First-principles data

Task: estimate the r²SCAN result for Bi5Ir2O12 (#12).
Answer: absolute local spin moment on Ir including SOC 0.13 μB

Task: estimate the G₀W₀@HSE06 result for La3CuGeSe7 (#173) (on the r2SCAN+rVV10 structure).
Answer: calculated direct band gap 2.64 eV
In experiments on La3CuGeSe7 (P63), the band gap is 2.0 eV (hexagonal, approximate value).

Task: estimate the r²SCAN result for Ir-193 Moessbauer spectrometry of La8RhIr3Au4 (#166).
Answer: Ir quadrupole splitting -0.67 mm/s, main component Vzz of the EFG tensor at Ir -4.32 ×10²¹ V/m² and quadrupole asymmetry parameter for iridium 0.19

Task: estimate the r²SCAN result for amorphous Ti0.59Zr0.24Pt0.11W0.06 alloy (remark: a learned potential made the glass; the density missed its lab check).
Answer: mean coordination by solid-angle shells 12.390 and mean bond length by solid-angle shells 2.968 Å

Task: estimate the r²SCAN with spin–orbit coupling result for electron transport in La6ZnGe2S14 (#143).
Answer: Seebeck coefficient (1e+21 cm⁻³ doping, 600 K) -94 μV/K

Q: What does r²SCAN give for Pd3Au (#44)?
A: The main component Vzz of the EFG tensor at Au is 1.09 ×10²¹ V/m², the quadrupole asymmetry parameter for gold is 0.80, the absolute value of eQV_zz/h at the gold nucleus is 14.4 MHz and the highest Au NQR frequency is 7.90 MHz.

Q: What does r²SCAN give for Ir-193 Moessbauer spectrometry of Ca2IrCu3 (#166)?
A: The Ir quadrupole splitting is -4.74 mm/s, the main component Vzz of the EFG tensor at Ir is -30.7 ×10²¹ V/m² and the quadrupole asymmetry parameter for iridium is 0.00.

Task: estimate the r²SCAN result for the 193Ir Mössbauer spectrum of SrIr2Ga3 (Cmcm).
Answer: Ir quadrupole splitting -3.34 mm/s, main component Vzz of the EFG tensor at Ir -21.6 ×10²¹ V/m² and quadrupole asymmetry parameter for iridium 0.13

Q: What does r²SCAN give for Eu4Ir (#141)?
A: The main component Vzz of the EFG tensor at Ir is -16.4 ×10²¹ V/m² and the quadrupole asymmetry parameter for iridium is 0.00.

Q: What does r²SCAN+rVV10 give for MgGaAlTe3Se (#1)?
A: The √⟨u²⟩ per Cartesian component for Mg at 0 K is 0.063 Å, the √⟨u²⟩ per Cartesian component for Ga at 0 K is 0.046 Å, the √⟨u²⟩ per Cartesian component for Al at 0 K is 0.055 Å, the √⟨u²⟩ per Cartesian component for Te at 0 K is 0.042 Å and the √⟨u²⟩ per Cartesian component for Se at 0 K is 0.046 Å.

Task: estimate the r²SCAN+rVV10 with HSE06 band edges result for V2B3(010) on PbSe(100) (remark: this method failed a lab check: a barrier's change between two metals on one substrate).
Answer: n-type SBH 0.09 eV and p-type SBH 0.06 eV

Q: What does r²SCAN give for Sc6Sn2Sb (P-62m)?
A: The quadratic spin-wave dispersion coefficient is 420 meV Å² and the exchange stiffness is 4.5 pJ/m.